DFT results

MgGa [Pmma] by r2SCAN, for the best-conducting or the mean polarisation -> lowest plasmon resonance energy (max-conductivity or avg. polarization) 13.60 eV
BaPdH3 [Pm-3m] by DFT (r2SCAN) -> V/N 12.5 Å³/atom
LiSnAs [Pca21] by DFT (r2SCAN) -> magnetic moment 0.00 μ_B/atom
rubidium tribromide (RbBr3) [R-3m] by HSE06, on the structure from r2SCAN -> ion-clamped dielectric constant from the HSE06 hybrid functional 3.55
CsW2O6 [Fd-3m] by DFT (r2SCAN) -> E_form -2.35 eV per atom
CsNbMoO6 [Ima2] by DFT (r2SCAN) -> E_form -2.54 eV per atom
LiCaAg [Pnma] by DFT (PBEsol) -> V/N 22.9 Å³/atom
ordered CaMg1.5Zn0.5 [P63/mmc] by DFT (r2SCAN) -> α_sol (flat surface) 24 %, plasmonic quality factor −ε_1/ε_2 at 555 nm 1.48, optical reflectance for 555 nm light 75 %, T_vis (daylight, 10 nm thick film) 36 %, polarization contrast in reflectance at 555 nm 7 points, second-largest principal plasma energy ħω_p as a fraction of the largest 0.86
RaWO4 [I41/amd] by DFT (r2SCAN) -> V/N 20.5 Å³/atom
LiTiPd2 [P4/mmm] by DFT (r2SCAN) -> magnetic moment 0.00 μ_B/atom
Ti4OS7 [P21/m] by DFT (r2SCAN) -> theoretical density 3.05 g/cm3, energy above the lowest-energy combination of other phases 31 meV/atom, cohesion energy 5.22 eV per atom
ThHfTe4I4 [C2] by r2SCAN+rVV10 -> E_form -0.95 eV per atom